r2SCAN with HSE06's shift gives amorphous Si83Na12Ti5 oxide (remark: a learned potential made the glass) a n(633 nm) of 1.480.
r2SCAN with HSE06's shift gives a-Zn0.42Sn0.27Ge0.18Al0.13O1.515 (remark: a learned potential made the glass) a n(633 nm) of 1.947.
r2SCAN with HSE06's shift gives a-Sn0.75Ge0.17In0.08O1.96 (remark: a learned potential made the glass) a n(633 nm) of 2.048.
r2SCAN with HSE06's shift predicts that a-Zn0.59Ga0.41O1.205 (remark: a learned potential made the glass) has a n(633 nm) of 1.946.